nickeline (nickel arsenide) (space group #194) (spin-orbit: if heavy) was studied in r2SCAN meta-GGA, where its electrical resistivity due to phonon scattering at room temperature in the direction of highest conductivity (r²SCAN plus any spin-orbit coupling correction) equals 14.54 micro-ohm cm, its resistivity along the most resistive direction divided by that along the least resistive (r²SCAN, any spin-orbit correction included) equals 1.03, its phonon-limited resistivity at 77 K from the Ziman formula (r2SCAN, including any spin-orbit correction) equals 2.67 micro-ohm cm, its temperature coefficient of the phonon-limited resistivity at room temperature (r2SCAN, with any spin-orbit correction) equals 0.354 % per K, its Drude relaxation time at room temperature (r2SCAN, with any spin-orbit correction) equals 7.6 fs and its plasma frequency ωp (r²SCAN, with any spin-orbit correction) equals 6.64 eV. The (0001) surface of Zr3BSe2 (space group P63/mmc) was studied in r2SCAN meta-GGA, where its surface energy per unit area equals 1.4 J/m2. CuPt-ordered InGaP₂ was studied in r2SCAN meta-GGA, where its calculated Eg^dir equals 1.08 eV and its calculated band gap with SOC equals 1.06 eV. In the lab, it shows a band gap of 1.85 eV (CuPt-ordered, 298 K, ordered alloy, smallest gap observed) and a band gap of 1.8 eV (CuPt-ordered, 298 K, approximate, spontaneously ordered sample). Within HSE06 hybrid DFT, HgCd3In2As2S4 (space group Pmn21) is found to have a calculated E_gap of 0.6 eV. Mg₂BeAl₃ (space group #194) was studied in r2SCAN meta-GGA, where its formation energy equals 0.0 eV/atom. Within r2SCAN, for the best-conducting or the mean polarisation, CaLu₃CO₃ (space group #214) is found to have a lowest plasmon energy ħω_p (highest-conductivity or averaged polarization) of 1.85 eV. Within Boltzmann equation in PET-MAD, on a structure that the potential relaxed and DFT didn't, BeSiN2 (space group P-4m2) (temperature: 300, grain: 20) is found to have a κl,avg (grain size 20 nm, 300 K, MLIP-BTE) of 38.06 W m⁻¹ K⁻¹. Within r2SCAN meta-GGA, the (010) surface of YGa (space group Cmcm) is found to have a surface energy per unit area of 0.8 J/m2. palladium dioxide (space group #60) (wavelength: 248) was studied in HSE06 hybrid DFT, where its real part of the complex refractive index at 248 nm from HSE06 bands equals 2.78 and its optical birefringence at a wavelength of 248 nm based on the HSE06 electronic structure equals 0.309. Nd₃ON₂ (space group #71) was studied in r2SCAN, from the optical spectrum, where its Drude plasma energy ħω_p equals 4.93 eV. Within r2SCAN meta-GGA, KMo₄O₆ (space group #127) is found to have a minimum principal-axis plasma energy ħω_p,min of 1.19 eV, an intermediate principal plasma energy normalized to the largest of 0.34, a fraction of incident solar radiation absorbed by a flat surface of 66 %, a daylight transmittance at a film thickness of 200 nm of 0.00 %, a Q_LSP (−ε′/ε″) at 555 nm of 0.00 and a reflectance (555 nm) of 35 %. Within r2SCAN+rVV10, Rb₂GeBr₆ (space group #225) is found to have a mass per unit volume of 4.29 g/cm³, a decomposition energy ΔEd (compound minus competing phases) of -4 meV/atom and an atomization energy per atom of 2.88 eV/atom. Within r2SCAN meta-GGA, Zr5Si3O (space group P63/mcm) is found to have a calculated E_gap of 0.0 eV. Cu₃Sn (space group #221) was studied in r2SCAN+rVV10, where its calculated E_gap equals 0.0 eV. In experiments on Cu3Sn (phase not stated), the band gap is 0 eV (a metal, no gap). Within Boltzmann equation in r2SCAN, DyYO2S (space group P3m1) (temperature: 300) is found to have an average κL at room temperature (BTE, r2SCAN) of 14.20 W m⁻¹ K⁻¹, a κ_lat along the lowest-conductivity axis (T = 300 K, r²SCAN) of 10.4 W m⁻¹ K⁻¹, a highest-to-lowest directional ratio of lattice thermal conductivity κl at room temperature obtained by solving the BTE with r2SCAN force constants of 1.54, a mean phonon Γ/ω at room temperature (r2SCAN BTE) of 1.10 % and a coherence fraction κC/(κP + κC) at room temperature from r2SCAN BTE calculations of 1.00 %. Within r2SCAN+rVV10, NdTh₄As₅ (space group #87) is found to have a formation energy of -1.7 eV/atom. Within r2SCAN+rVV10, Sr3YO4 (space group P2/c) is found to have a cell volume per atom of 16 A^3/atom. Ag₃PSe₄ (space group #5) (temperature: 600, doping: 21) was studied in r2SCAN with spin-orbit coupling, where its electron conductivity effective mass at n = 10²¹ cm⁻³ and 600 K equals 0.91 m_e, its power factor S²σ at optimal electron doping at 600 K for a relaxation time of 10 fs equals 5.6 μW/(cm K²), its maximum n-type power factor along the best axis at 600 K (τ = 10 fs) equals 26.7 μW/(cm K²), its conductivity mass for p-type doping of 10²¹ cm⁻³ at 600 K equals 1.86 m_e, its maximum p-type power factor at 600 K (τ = 10 fs) equals 40.8 μW/(cm K²) and its (S²σ)_max for hole doping along the highest-PF axis (CRTA, τ = 10 fs, T = 600 K) equals 55.4 μW/(cm K²). Within r2SCAN meta-GGA, YAl₂N₃ (space group #36) is found to have a calculated E_gap of 2.6 eV. Within HSE06 hybrid DFT, Ag9Ir13S24 (space group P-31m) is found to have a cell volume per atom of 19 A^3/atom. Within r2SCAN+rVV10, AgScP₂S₆ (space group #163) is found to have a shear modulus of 17 GPa and an E-modulus of 43 GPa. PaAu₂Sn (space group #194) was studied in Meep, on r2SCAN, where its dense-line contrast of the mask equals 94.2 % and its mask-induced best-focus difference between two pitches equals 8.5 nm. Within HSE06 hybrid DFT, ZnSiSe3 (space group I-42d) is found to have a calculated E_gap of 3.1 eV. CdAu2SnS4 (space group P2/c) (temperature: 300) was studied in HSE06 hybrid DFT, where its BTE-predicted c-direction phonon thermal conductivity κph at room temperature in HSE06 equals 2.87 W m⁻¹ K⁻¹. ScHf₄NbTc₂O (space group #123) was studied in r2SCAN meta-GGA, where its bulk modulus K equals 156 GPa. In₃AlF₆ (011̄2) (space group #148) was studied in r2SCAN meta-GGA, where its surface energy per unit area equals 0.1 J/m2. SmPd₅Cu₄ (space group #65) was studied in r2SCAN meta-GGA, where its mass per unit volume equals 10.59 g/cm³, its decomposition energy ΔEd (compound minus competing phases) equals 31 meV/atom and its electronic DOS g(EF) equals 0.31 per eV per atom. MgNiO₂ (space group #141) (temperature: 300) was studied in Boltzmann equation in r2SCAN+U (remark: without scattering by spins), where its average lattice thermal conductivity at room temperature (r2SCAN+U) equals 37.7 W m⁻¹ K⁻¹, its smallest principal value of the lattice thermal conductivity tensor at room temperature from the Boltzmann transport equation with r²SCAN+U equals 35.42 W m⁻¹ K⁻¹ and its r2SCAN+U Boltzmann-transport phonon thermal conductivity anisotropy factor (highest/lowest direction) at room temperature equals 1.10. Within strained cells' levels (r2SCAN, without spin-orbit coupling), Na2GaAlSn4 (space group P21) (temperature: 900, bands: hse06, carriers: electrons, doping: 19) is found to have an electron deformation potential of 0.9 eV. V₄NiB₄ (121) (space group #71) was studied in r2SCAN meta-GGA, where its electron work function equals 4.6 eV. Pd3PtZn4 (space group I4/mmm) was studied in r2SCAN meta-GGA, where its mass per unit volume equals 11.52 g/cm³, its decomposition energy ΔEd (compound minus competing phases) equals -1 meV/atom, its atomization energy per atom equals 3.60 eV/atom and its electronic DOS g(EF) equals 0.21 per eV per atom. Cu₂SCl (space group #160) was studied in r2SCAN meta-GGA, where its mass per unit volume equals 4.36 g/cm³, its decomposition energy ΔEd (compound minus competing phases) equals -4 meV/atom, its atomization energy per atom equals 3.48 eV/atom and its electronic DOS g(EF) equals 0.55 per eV per atom.